Crystal, Space group, System, Functional, Remark, Result
RuAl (ruthenium monoaluminide), Pm-3m, point defect Zr_Ru, PBEsol + defect scattering theory, not checked against measurements; may not be converged with the cell's size, residual resistivity in the dilute limit 9.29 μΩ cm per at.%
amorphous In-Ga-Zn oxide (In:Ga:Zn = 3:1:1), -, "In atom (bonded to 5 O at 2.06 to 2.21 Å), defect-free, quenched sample 4", LAK on r2SCAN geometries, "such values missed their lab check, which had only other elements; a learned potential made the glass", quadrupole coupling C_Q of ¹¹⁵In 209 MHz
amorphous In-Ga-Zn oxide (In:Ga:Zn = 2:1:1), -, "O atom (neighbours Ga at 1.88 Å (which has 4 O), Zn at 1.94 Å (4 O), Zn at 2.03 Å (4 O), Ga at 2.23 Å (5 O)), defect-free, quenched sample 1, 1 eV broadening, energy scale calibrated to ZnO's measured peak", r2SCAN with half a core hole, such values missed their lab check; a learned potential made the glass, onset of the O K-edge absorption (where the cross-section reaches 0.25 Mb) 532.79 eV; centroid of the O K-edge absorption (over 528 to 548 eV) 538.66 eV; peak energy of the O K-edge absorption (1st of 2 peaks) 535.0 eV; peak energy of the O K-edge absorption (2nd of 2 peaks) 537.6 eV
P63mc ZnO containing 1.2×10²¹ cm⁻³ of H_O substitutional defects (2.78% of O sites), -, "periodic array of neutral dopants, at the undoped r2SCAN lattice, site symmetry 3m, no spin-orbit coupling", DFT-r2SCAN, "the same calculation in HSE06 missed its lab check; another form is close in energy, and other methods may prefer it", rise of the absorption edge (undoped host with as many electrons in rigid bands) 1.353 eV; optical effective mass (undoped host with as many electrons in rigid bands) 0.470 m_e; unscreened plasma energy (undoped host with as many electrons in rigid bands) 1.86 eV
amorphous In-Ga-Zn oxide (In:Ga:Zn = 4:2:3), -, "In atom (bonded to 6 O at 2.09 to 2.25 Å) (the higher in coupling of 2 such), defect-free, quenched sample 2", HSE06 on r2SCAN geometries, "such values missed their lab check, which had only other elements; a learned potential made the glass; the sign means little, as η is near 1", quadrupole coupling C_Q of ¹¹⁵In 208 MHz
amorphous HfO2 surface bearing 6.7 OH groups per nm², -, "reaction O-H* + HfCl4 → O-HfCl3* + HCl at a full inhibitor layer of (dimethylamino)trimethylsilane (bound by SiMe3(NMe2) + H* → SiC3H9* + C2H7N; 2.5 per nm²), less one molecule per cell,, 1.19 nm² cell", HSE06-D3(BJ)//r2SCAN+rVV10, not checked against measurements; one patch of a glass that a learned potential made; other bonds change too, reaction energy (from the separated reactants to the separated products) -1.01 eV
Ir(111) at a terrace loading of 1.0 O/nm², -, "etch step *IrO + *O → IrO2(g) (the Ir is an adatom, and takes O from the terrace), 1.02 nm² cell", rev-vdW-DF2//r2SCAN+rVV10, not checked against measurements; a higher saddle may lie on the way, activation barrier 0.92 eV; reverse barrier (from the adsorbed products) 0.42 eV
P21/c monoclinic phase of ZrO2 with Ca dopants at 3.12% of cation sites and charge-neutralizing O vacancies at 1.56% of sites, -, "clamped to the polar phase's (001) plane at 0% biaxial strain, in its own lowest orientation, one quasi-random Zr31CaO63 cell", HSE06 on r2SCAN+rVV10 geometries, not checked against measurements, highest filled level relative to the polar Pca21 film's (aligned at the anions) -0.09 eV; lowest empty level relative to the polar Pca21 film's (aligned at the anions) 0.14 eV
"β-Si3N4(0001) with 6.0 OH and 6.0 NH per nm², carrying the product of O-H* + MoCl5 → O-MoCl4* + HCl", -, "H2 adsorbed, 1.50 nm² cell", transition-state theory on rev-vdW-DF2//r2SCAN+rVV10, not checked against measurements; the precursor's own reaction is doubtful; the slab has a lower form, log10 of the rate constant of molecular desorption in s⁻¹ (150 °C) 12.3; log10 of the rate constant of molecular desorption in s⁻¹ (250 °C) 12.2; log10 of the rate constant of molecular desorption in s⁻¹ (350 °C) 12.0; log10 of the rate constant of molecular desorption in s⁻¹ (450 °C) 12.0
bare amorphous InGaZnO4, -, "surface Ga atom (bonded to 3 O, and to O of the adsorbate; 2.0 Å below the adsorbate-free surface's top heavy atom) beside intact adsorbed CO2, coverage 0.86 per nm²", r2SCAN on r2SCAN+rVV10 geometries, "one small patch, and a learned potential made the glass; a bond of the surface opens", "Bader charge of Ga (ground state) 1.88 e; Bader charge of Ga (with the core hole, counting its charge) 2.26 e"
CoSi2 (cobalt disilicide), Fm-3m, "freestanding 0.71-nm-thick (100)-oriented thin film, 5 atomic layers, both faces Si-terminated, with 7.1 N atoms/nm² adsorbed in an ordered layer on the top face, 300 K, current along [001]", DFT-r2SCAN, not checked against measurements, ballistic conductance per width 5.08 G₀/nm; ballistic conductance per cross-sectional area 0.556 ×10¹⁵ S/m²; ratio to the bulk's ballistic conductance per area 0.702; ratio to the bulk's conductivity (at the same constant relaxation time) 0.495; ratio to the clean film's ballistic conductance (along the same crystal direction) 0.632
reaction Ta((CH3)3CN)(N(CH3)2)(NH)* → Ta((CH3)3CN)(N(CH3)2)* + NH* on N-terminated ε-TaN(10-11), -, -, RPBE//rev-vdW-DF2, -, activation barrier from the adsorbed reactant 1.24 eV
the gas-phase dissociative ionization e⁻ + AlMe2(nBu) → AlMe2 + nBu⁺ (rearranged) + 2 e⁻, -, -, ωB97M-V//ωB97X-D3(BJ), not checked against measurements, thermochemical threshold energy at 0 K 10.41 eV
amorphous SiO2 with 4.1 OH per nm², -, "reaction O-H* + MoO2Cl2 → O-MoO2Cl* + HCl at a full inhibitor layer of (dimethylamino)trimethylsilane (bound by SiMe3(NMe2) + H* → SiC3H9* + C2H7N; 2.8 per nm²), 1.45 nm² cell", HSE06-D3(BJ)//r2SCAN+rVV10, not checked against measurements; one patch of a glass that a learned potential made; the slab has a lower form, transition-state energy (relative to the separated reactants) 0.70 eV; activation barrier (from the adsorbed state) 1.29 eV; reaction energy (from the separated reactants to the adsorbed products) -0.02 eV; reaction energy (from the separated reactants to the separated products) 0.20 eV
bixbyite indium sesquioxide, Ia-3, "point defect W_In, C2-symmetric In site, charge +3, no free-carrier scattering, 1e20 defects/cm³", r2SCAN + T-matrix and Boltzmann transport, this method missed its lab check on dopants that give free carriers, mean phonon-defect scattering rate from the mass change alone (0.5 THz) 0.0058 ns⁻¹; mean phonon-defect scattering rate from the mass change alone (1 THz) 0.10 ns⁻¹; mean phonon-defect scattering rate from the mass change alone (1.5 THz) 0.63 ns⁻¹; mean phonon-defect scattering rate from the mass change alone (2 THz) 2.9 ns⁻¹; mean phonon-defect scattering rate from the mass change alone (3 THz) 20 ns⁻¹; mean phonon-defect scattering rate from the mass change alone (4 THz) 24 ns⁻¹
Mo5Si3 (pentamolybdenum trisilicide), I4/mcm, "substitutional Cl (Cl_Mo) in the off-centre configuration, the 16k Mo site", DFT-r2SCAN, not checked against measurements, "formation energy relative to that of Cl's most stable site (extreme Mo-rich limit, where a native defect costs no energy) 1.26 eV; formation energy relative to that of Cl's most stable site (extreme Si-rich limit, where a native defect costs no energy) 0.06 eV; formation energy relative to that of Cl's most stable site (chemical potentials midway between their two extremes) 0.06 eV"
one Ni atom on a free-standing trigonal-prismatic (1H) WSe2 monolayer missing one Se atom from its upper face, -, -, rev-vdW-DF2 on r2SCAN+rVV10 geometries, the same calculation in r2SCAN+rVV10 missed its lab check, "binding energy (at its deepest site, against the free atom, positive if bound) 4.52 eV; energy relative to an adatom on the pristine sheet (at its deepest site) -1.74 eV"
free-standing (110) slab of monoclinic (P21/c) ZrO2 with 8 cation layers, -, "at -3% biaxial strain, bare", r2SCAN+rVV10, not checked against measurements, "effective coordination number in cation layer 1 (counted from the surface, mean of both faces) 5.4; effective coordination number in cation layer 2 (counted from the surface, mean of both faces) 6.6; effective coordination number in cation layer 3 (counted from the surface, mean of both faces) 6.8; effective coordination number in cation layer 4 (counted from the surface, mean of both faces) 6.7"
the gas-phase dissociative electron attachment e⁻ + RuO2H2 → Ru(O)H2⁻ + O, -, -, B2GP-PLYP-D3(BJ)//ωB97X-D3(BJ), not checked against measurements, thermochemical threshold energy at 0 K 4.25 eV
alpha-gallium(III) nitride, -, "V_Ga–H_i complex, charge 0, spin 1, about Cs symmetry, nucleus: Ga with 4 N at 1.93 to 1.94 Å, 1.94 Å from the atom with the most spin, mean of 2 alike", DD-PBE0 on HSE06 geometries, -, quadrupole coupling eQVzz/h of ⁶⁹Ga 9.51 MHz; net spin on the atom (in its Voronoi cell) -0.001 electrons
atomic chlorine adsorbed as a layer on Si-terminated Mo3Si(110), -, 1.35 nm² cell, r2SCAN+rVV10//rev-vdW-DF2, not checked against measurements, "mean formation energy per adsorbate (0.7 per nm², against Cl2(g)) -2.04 eV; mean formation energy per adsorbate (3.0 per nm², against Cl2(g)) -2.08 eV; mean formation energy per adsorbate (4.4 per nm², against Cl2(g)) -2.07 eV; mean formation energy per adsorbate (5.9 per nm², against Cl2(g)) -2.09 eV; mean formation energy per adsorbate (7.4 per nm², against Cl2(g)) -2.06 eV; mean formation energy per adsorbate (8.9 per nm², against Cl2(g)) -1.96 eV"
Sr2Cu6P5, I4/mmm, r2SCAN structure, r2SCAN + spin-orbit coupling + Boltzmann transport with a constant mean free path, not checked against measurements, "transverse orbital magnetoresistance Δρ/ρ (averaged over three axes, with field times mean free path at 100 T nm) 3.7 %; transverse orbital magnetoresistance Δρ/ρ (averaged over three axes, with field times mean free path at 1000 T nm) 85 %; longitudinal orbital magnetoresistance Δρ/ρ (averaged over three axes, with field times mean free path at 100 T nm) 0.80 %; longitudinal orbital magnetoresistance Δρ/ρ (averaged over three axes, with field times mean free path at 1000 T nm) 14 %"
amorphous In-Zn oxide (In:Zn = 1:3), -, "O atom (bonded to 1 In and 3 Zn; 3.04 Å from the defect) at interstitial H (charge -1; as a hydroxyl; nearest metals Zn at 2.2 Å, Zn at 2.4 Å, Zn at 2.4 Å, Zn at 2.4 Å and Zn at 2.4 Å)", HSE06 on r2SCAN geometries, "such values missed their lab check; a learned potential made the glass; it may ionize in a larger cell; metals trap two of the electrons, and in HSE06 such forms are almost never as stable as charge +1", quadrupole coupling C_Q of ¹⁷O 1.60 MHz
"wz-GaN:Ca,Hf with 25% Ca and 25% Hf as percentages of all cation sites", -, "stress-free, one quasi-random Ga24Ca12Hf12N48 cell", DFT-PBEsol, the same calculation in r2SCAN+rVV10 missed its lab check, optical permittivity perpendicular to c 6.30; optical permittivity along c 6.50